{"compound": "RbBrF2", "space_group": "R-3m", "system": "-1.5% (0001) biaxial strain", "method": "r²SCAN", "strain normal to the (0001) plane [%]": 2.062}
{"compound": "RuCuTi2", "space_group": "Fm-3m", "method": "PET-OMAD-S (machine-learned potential)", "remark": "without LO-TO splitting", "highest zone-center phonon [cm⁻¹]": 235}
{"compound": "NaLiSeO4", "space_group": "F-43m", "method": "GGA-PBEsol", "remark": "without LO-TO splitting", "highest zone-center phonon [cm⁻¹]": 911}
{"compound": "Ba4AsSe2I", "space_group": "P2/m", "method": "LDA", "lowest optical phonon at the zone centre (negative if imaginary) [cm⁻¹]": 42.63}
{"compound": "zinc-blende AlP", "space_group": "F-43m", "system": "+2% uniaxial strain parallel to [110]", "measured": "unstrained AlP (zincblende, F-43m): density 2.401 g/cm³", "method": "r²SCAN", "density [g/cm³]": 2.326, "mean distance to the nearest neighbour [Å]": 2.370, "shortest distance from P to its first shell of neighbours [Å]": 2.370, "longest distance from P to its first shell of neighbours [Å]": 2.385, "mean transverse strain [%]": -0.503}
{"compound": "Ga2CO", "space_group": "P-4m2", "method": "AM05", "highest zone-centre vibration of the computed cell [cm⁻¹]": 747.8}
{"compound": "BaCaZn2Pb2", "space_group": "P-3m1", "method": "HSE06", "density of states within about 0.2 eV of the Fermi level [states/eV per atom]": 0.148, "shear modulus (Hill average) [GPa]": 25.80, "Young's modulus (Hill average) [GPa]": 62.23, "elastic constant C11 [GPa]": 89.28, "elastic constant C12 [GPa]": 21.52, "elastic constant C13 [GPa]": 21.90}
{"compound": "ordered AgIn0.5Ga0.5F3", "space_group": "C2/m", "method": "LDA", "volume [Å³ per atom]": 12.9}
{"compound": "Sc2O2Se", "space_group": "P-3m1", "method": "GGA-PBEsol", "electron effective mass [electron masses]": 0.74}
{"compound": "ZrGeO4", "space_group": "Cmmm", "system": "-1.5% (001) biaxial strain", "method": "GGA-PBEsol", "lowest optical phonon at the zone centre (negative if imaginary) [cm⁻¹]": 100.8, "mean electronic relative permittivity": 4.937, "long-wavelength refractive index (mean over directions)": 2.222}
{"compound": "SrCaPb2O6", "space_group": "Pmc21", "method": "r²SCAN", "remark": "doubtful", "static dielectric constant": 29.2}
{"compound": "LaPdTe", "space_group": "P-6m2", "method": "rev-vdW-DF2", "elastic Debye temperature [K]": 238.2}
{"compound": "PrAuSn", "space_group": "P63mc", "system": "on the lattice of PrAuGe", "method": "optPBE-vdW", "density of states within about 0.2 eV of the Fermi level [states/eV per atom]": 1.751, "spin polarisation near the Fermi level [%]": 92.31, "largest spin moment on one atom [μB]": 1.995}
{"compound": "BaSbO3", "space_group": "R-3", "system": "-0.75% (11-20) biaxial strain", "method": "GGA-PBEsol", "lowest optical phonon at the zone centre (negative if imaginary) [cm⁻¹]": 39.97}
{"compound": "GaAl2PSb2", "space_group": "P3m1", "system": "+1.2% (0001) biaxial strain", "method": "PET-OMAD-S (machine-learned potential)", "mean lattice thermal conductivity at 300 K [W/(m K)]": 14.25, "lattice thermal conductivity across the c axis at 300 K [W/(m K)]": 14.55, "lattice thermal conductivity along the c axis at 300 K [W/(m K)]": 13.65, "mean lattice thermal conductivity at 300 K with a single isotope of each element [W/(m K)]": 14.47}
{"compound": "Sc2GaP", "space_group": "Cmcm", "system": "+1% (001) biaxial strain", "method": "optPBE-vdW", "volume [Å³ per atom]": 19.9}